formula, case, functional, remark, ΔE_vac vs. the unmodified surface (referenced to the potential deep in the slab) [eV]
"Si0.5Ge0.5(100)-(2×1) with one H per dimer atom, at an adsorbed HCl amount of 3.3 nm⁻²", 1.23 nm² surface cell, r2SCAN+rVV10, "a rebuilt layer, which a real surface needn't reach; one random arrangement of the alloy; this method missed its lab check on level shifts", 0.45
"initially bare anatase TiO2(101), after replacing 0.9 O per nm² by S", 1.16 nm² surface cell, r2SCAN+rVV10, -, 0.18